Relaxed structures from a DFT study of the gas-phase protolysis Al(CH3CH(CH3)O)(CH3)2 + HBr → Al(CH3CH(CH3)O)(CH3)Br + CH4

They can include metastable forms and fragments. Learned potentials proposed many of the starting structures.

A free molecule (1 Al, 1 Br, 4 C, 10 H and 1 O atoms, singlet), relaxed in ωB97X-D3(BJ):
17
pbc="F F F"
Al -0.463 0.791 1.494
Br 0.391 2.879 1.363
C -1.617 0.281 2.952
H -2.528 0.903 2.963
H -1.92 -0.775 2.883
H -1.114 0.436 3.921
C -0.139 0.388 -2.043
H -0.942 -0.34 -2.239
H -0.598 1.356 -1.783
H 0.443 0.526 -2.969
C 0.751 -0.105 -0.908
H 1.528 0.659 -0.716
C 1.432 -1.428 -1.236
H 2.072 -1.329 -2.127
H 2.058 -1.759 -0.393
H 0.676 -2.205 -1.431
O -0.031 -0.277 0.269
